First-principles data

Task: estimate the r2SCAN meta-GGA result for Y2ScZn in P4mm.
Answer: density of states at the Fermi level 0.88 per eV per atom

Task: estimate the r2SCAN + SOC result for Ba2YScTe5 in Cmc21.
Answer: bandgap (r2SCAN, SOC included) 1.11 eV

Q: What does r2SCAN meta-GGA give for Sc$_{5}$Sn$_{3}$ in P6$_{3}$/mcm?
A: The theoretical E$_{g}$ is 0.0 eV.

Task: estimate the r2SCAN meta-GGA result for Ga$_{7}$SiY$_{12}$ in I4/mcm.
Answer: formation energy from the elements -0.7 eV/atom

Task: estimate the r2SCAN meta-GGA result for IrO$_{3}$Sr in C2/c.
Answer: spectral reflectance R(λ) at 450 nm 30 %, spectral reflectance R(λ) at 550 nm 31 %, spectral reflectance R(λ) at 633 nm 34 % and spectral reflectance R(λ) at 650 nm 34 %

Task: estimate the r2SCAN meta-GGA result for CrPtTa$_{6}$ in I4/mmm.
Answer: spectral reflectance R(λ) at 450 nm 53 %, spectral reflectance R(λ) at 550 nm 58 %, spectral reflectance R(λ) at 633 nm 63 % and spectral reflectance R(λ) at 650 nm 64 %

Task: estimate the r2SCAN meta-GGA result for CaY2GeC in P4/mmm.
Answer: formation energy from the elements -0.6 eV/atom

Q: What does r2SCAN meta-GGA give for NiAs-type AsCo?
A: The average Co Bader charge is 0.18 e and the average As Bader charge is -0.18 e.

Task: estimate the r2SCAN meta-GGA result for Hf$_{5}$IrMn$_{4}$ in P4/mmm.
Answer: average volume per atom 17 Å^3/atom

Q: What does r2SCAN meta-GGA give for N$_{2}$SiSr in P2$_{1}$/c?
A: The b-axis hole effective mass is 0.81 m₀, the m$_{h}$ at 3° to [001] is 0.93 m₀ and the hole effective mass at 3° from the a* axis is 7.6 m₀.

Q: What does r2SCAN meta-GGA give for Am$_{2}$Pd$_{2}$Zn in Immm?
A: The average volume per atom is 22 Å^3/atom.

Task: estimate the HSE06 hybrid DFT result for HfZr2Co2Pd2As4 in Pm.
Answer: largest sphere-integrated Co moment magnitude 1.36 μB and largest sphere-integrated Zr moment magnitude 0.10 μB

Task: estimate the r2SCAN shifted to the HSE06 gap result for BaN$_{2}$OU in P4/mmm.
Answer: ordinary refractive index at 589 nm 3.37 and refractive index n$_{c}$ at 589 nm 2.58

Task: estimate the HSE06 hybrid DFT result for Ca$_{2}$ClP in C2/c.
Answer: theoretical E$_{g}$ 2.2 eV

Q: What does r2SCAN meta-GGA give for Nb5C2 in C2/c?
A: The σ$_{abs}$/V for a small spherical nanoparticle in water at λ = 400–700 nm is 12 μm²/μm³ and the σ$_{abs}$/V for a small spherical nanoparticle in water at λ = 700–1350 nm is 4.3 μm²/μm³.

Q: What does r2SCAN+rVV10 give for Cl$_{7}$CsPb$_{3}$ in C2/m?
A: The electron occupation of the 5p subshell per cesium atom is 6.0, the barycentre of the filled part of the Cs 5p band referenced to the valence band edge E$_{v}$ is -6.48 eV, the electron occupation of the 6s subshell per lead atom is 2.0, the barycentre of the filled part of the Pb 6s band referenced to the valence band edge E$_{v}$ is -5.92 eV, the electron occupation of the 6p subshell per lead atom is 1.2 and the electron occupation of the 3p subshell per chlorine atom is 5.5.